Crystal & System & Theory & Remark & Solute segregation energy from its most stable site in bulk Cu to the most favourable segregation site (negative for exothermic segregation) [eV] \\
\hline
Mg solute at the fcc Cu Σ3 (112)[1$\bar{1}$0] STGB & with 1.6 solute atoms per square nanometre & DFT-r2SCAN & this method missed its lab check & -0.33 \\